Calculated properties

- Ti3Ni4Al (P4/mmm, #123): r²SCAN plasma energy ħω_p 4.18 eV, v_F,rms 2.93 ×10⁵ m/s, λ × ρ_0 8.64 ×10⁻¹⁶ Ω m², lowest plasma frequency ω_p 3.96 eV, maximum plasma energy ħω_p 4.59 eV, ρλ product along the best axis 7.36 ×10⁻¹⁶ Ω m²
- CrNi2Pd (P4/mmm, #123): r²SCAN plasma energy ħω_p 3.88 eV, v_F,rms 3.06 ×10⁵ m/s, λ × ρ_0 11.2 ×10⁻¹⁶ Ω m², lowest plasma frequency ω_p 3.05 eV, maximum plasma energy ħω_p 4.23 eV, ρλ product along the best axis 9.93 ×10⁻¹⁶ Ω m²
- Mn3Pt12Si (P4/mmm, #123): r²SCAN plasma energy ħω_p 4.07 eV, v_F,rms 3.62 ×10⁵ m/s, λ × ρ_0 11.9 ×10⁻¹⁶ Ω m², lowest plasma frequency ω_p 3.59 eV, maximum plasma energy ħω_p 4.29 eV, ρλ product along the best axis 10.8 ×10⁻¹⁶ Ω m²
- Sc2MgZnGa2 (P-6m2, #187): r²SCAN plasma energy ħω_p 3.54 eV, v_F,rms 3.51 ×10⁵ m/s, λ × ρ_0 16.9 ×10⁻¹⁶ Ω m², lowest plasma frequency ω_p 2.86 eV, maximum plasma energy ħω_p 3.83 eV, ρλ product along the best axis 15.8 ×10⁻¹⁶ Ω m²
- YNiGa3 (Pnma, #62): r²SCAN plasma energy ħω_p 3.64 eV, v_F,rms 5.08 ×10⁵ m/s, λ × ρ_0 19.6 ×10⁻¹⁶ Ω m², lowest plasma frequency ω_p 2.13 eV, maximum plasma energy ħω_p 5.12 eV, ρλ product along the best axis 10.1 ×10⁻¹⁶ Ω m²
- Ti2Ir3Sn2 (R3m, #160): r²SCAN plasma energy ħω_p 1.58 eV, v_F,rms 1.45 ×10⁵ m/s, λ × ρ_0 31.5 ×10⁻¹⁶ Ω m², lowest plasma frequency ω_p 1.31 eV, maximum plasma energy ħω_p 2.02 eV, ρλ product along the best axis 20.8 ×10⁻¹⁶ Ω m²
- Sc5Sn3Se (P6_3/mcm, #193): r²SCAN plasma energy ħω_p 1.66 eV, v_F,rms 1.95 ×10⁵ m/s, λ × ρ_0 37.4 ×10⁻¹⁶ Ω m², lowest plasma frequency ω_p 1.64 eV, maximum plasma energy ħω_p 1.71 eV, ρλ product along the best axis 31.6 ×10⁻¹⁶ Ω m²
- Ti4WIr5 (P4/mmm, #123): r²SCAN plasma energy ħω_p 5.38 eV, v_F,rms 4.56 ×10⁵ m/s, λ × ρ_0 8.73 ×10⁻¹⁶ Ω m², lowest plasma frequency ω_p 4.93 eV, maximum plasma energy ħω_p 5.59 eV, ρλ product along the best axis 7.73 ×10⁻¹⁶ Ω m²
- BaCo6As4 (I4/mmm, #139): r²SCAN plasma energy ħω_p 3.26 eV, v_F,rms 3.85 ×10⁵ m/s, λ × ρ_0 18.2 ×10⁻¹⁶ Ω m², lowest plasma frequency ω_p 2.19 eV, maximum plasma energy ħω_p 3.68 eV, ρλ product along the best axis 14.4 ×10⁻¹⁶ Ω m²
- Sc4CCl6 (Pbam, #55): r²SCAN plasma energy ħω_p 1.89 eV, v_F,rms 3.00 ×10⁵ m/s, λ × ρ_0 43.4 ×10⁻¹⁶ Ω m², lowest plasma frequency ω_p 0.77 eV, maximum plasma energy ħω_p 3.09 eV, ρλ product along the best axis 17.2 ×10⁻¹⁶ Ω m²
- Ti6ZnAl (P4/mmm): r²SCAN plasma energy ħω_p 2.55 eV, v_F,rms 2.18 ×10⁵ m/s, λ × ρ_0 17.6 ×10⁻¹⁶ Ω m², lowest plasma frequency ω_p 2.48 eV, maximum plasma energy ħω_p 2.68 eV, ρλ product along the best axis 15.8 ×10⁻¹⁶ Ω m²
- Sc5Bi2Sb2 (Cmce): r²SCAN plasma energy ħω_p 1.37 eV, v_F,rms 2.08 ×10⁵ m/s, λ × ρ_0 57.8 ×10⁻¹⁶ Ω m², lowest plasma frequency ω_p 1.30 eV, maximum plasma energy ħω_p 1.44 eV, ρλ product along the best axis 53.4 ×10⁻¹⁶ Ω m²
- Ti2Cu2Zn (I4/mmm): r²SCAN plasma energy ħω_p 4.66 eV, v_F,rms 5.44 ×10⁵ m/s, λ × ρ_0 12.6 ×10⁻¹⁶ Ω m², lowest plasma frequency ω_p 4.16 eV, maximum plasma energy ħω_p 4.89 eV, ρλ product along the best axis 11.7 ×10⁻¹⁶ Ω m²
- HoPtGe2 (Immm, #71): r²SCAN plasma energy ħω_p 3.43 eV, v_F,rms 5.67 ×10⁵ m/s, λ × ρ_0 25.8 ×10⁻¹⁶ Ω m², lowest plasma frequency ω_p 2.41 eV, maximum plasma energy ħω_p 4.20 eV, ρλ product along the best axis 18.4 ×10⁻¹⁶ Ω m²
- TiGa3 (I4/mmm, #139): r²SCAN plasma energy ħω_p 4.27 eV, v_F,rms 6.37 ×10⁵ m/s, λ × ρ_0 18.5 ×10⁻¹⁶ Ω m², lowest plasma frequency ω_p 3.14 eV, maximum plasma energy ħω_p 4.74 eV, ρλ product along the best axis 15.3 ×10⁻¹⁶ Ω m²
- NbMnRhGa (F-43m, #216): r²SCAN plasma energy ħω_p 2.51 eV, v_F,rms 2.38 ×10⁵ m/s, λ × ρ_0 20.3 ×10⁻¹⁶ Ω m²
- LaRhSb (I4_1md, #109): r2SCAN+rVV10 plasma energy ħω_p 2.72 eV, v_F,rms 3.70 ×10⁵ m/s, λ × ρ_0 26.3 ×10⁻¹⁶ Ω m², lowest plasma frequency ω_p 2.06 eV, maximum plasma energy ħω_p 3.00 eV, ρλ product along the best axis 22.5 ×10⁻¹⁶ Ω m²
- ThB2C (R-3m, #166): r²SCAN plasma energy ħω_p 3.96 eV, v_F,rms 6.92 ×10⁵ m/s, λ × ρ_0 22.3 ×10⁻¹⁶ Ω m², lowest plasma frequency ω_p 3.47 eV, maximum plasma energy ħω_p 4.18 eV, ρλ product along the best axis 20.1 ×10⁻¹⁶ Ω m²
- TaCoPd (C2/m, #12): r²SCAN plasma energy ħω_p 2.31 eV, v_F,rms 3.14 ×10⁵ m/s, λ × ρ_0 32.0 ×10⁻¹⁶ Ω m², lowest plasma frequency ω_p 2.19 eV, maximum plasma energy ħω_p 2.42 eV, ρλ product along the best axis 30.8 ×10⁻¹⁶ Ω m²
- Sr2RhZn3 (Pmm2, #25): r²SCAN plasma energy ħω_p 4.58 eV, v_F,rms 6.68 ×10⁵ m/s, λ × ρ_0 16.6 ×10⁻¹⁶ Ω m², lowest plasma frequency ω_p 4.09 eV, maximum plasma energy ħω_p 5.21 eV, ρλ product along the best axis 13.0 ×10⁻¹⁶ Ω m²
- LiY2Ti2O5S2 (Immm, #71): r²SCAN plasma energy ħω_p 1.95 eV, v_F,rms 3.82 ×10⁵ m/s, λ × ρ_0 50.8 ×10⁻¹⁶ Ω m², lowest plasma frequency ω_p 0.28 eV, maximum plasma energy ħω_p 2.83 eV, ρλ product along the best axis 24.8 ×10⁻¹⁶ Ω m²
- Y6PtBi2 (P-62m, #189): r2SCAN+rVV10 plasma energy ħω_p 2.18 eV, v_F,rms 3.01 ×10⁵ m/s, λ × ρ_0 33.8 ×10⁻¹⁶ Ω m², lowest plasma frequency ω_p 1.36 eV, maximum plasma energy ħω_p 3.25 eV, ρλ product along the best axis 16.4 ×10⁻¹⁶ Ω m²
- Ca3ZnAl3 (C2/m, #12): r²SCAN plasma energy ħω_p 3.17 eV, v_F,rms 4.29 ×10⁵ m/s, λ × ρ_0 22.3 ×10⁻¹⁶ Ω m², lowest plasma frequency ω_p 2.38 eV, maximum plasma energy ħω_p 4.00 eV, ρλ product along the best axis 14.4 ×10⁻¹⁶ Ω m²
- CuTi4N2S (P-6m2, #187): r²SCAN plasma energy ħω_p 3.27 eV, v_F,rms 2.88 ×10⁵ m/s, λ × ρ_0 14.6 ×10⁻¹⁶ Ω m², lowest plasma frequency ω_p 2.60 eV, maximum plasma energy ħω_p 3.56 eV, ρλ product along the best axis 12.6 ×10⁻¹⁶ Ω m²